Computed values

According to HSE, the OsYBa₂O₆(110) surface (space group #225) (11.8 Å film) (remark: not the ground state; doubtful: it includes the strain energy of another functional's geometry) has a surface energy of 1.46 J/m².

According to PBEsol+SOC, copper-site ruthenium in chalcopyrite CuBSe₂ (1 in 8) (remark: doubtful) has a net spin moment of the cell of 0.310 μB, a largest spin moment on one atom of 0.171 μB and a largest orbital moment on one atom, in size of 0.012 μB.

According to TM, barium-site strontium in Ba₂H₃I (space group #164) (25% Sr) has a theoretical widest gap near the Fermi level of 2.262 eV and a theoretical gap between filled and empty levels of 2.262 eV.

According to HSE, In₈PdCa₂ (space group #123) has a formation energy of -0.42 eV per atom.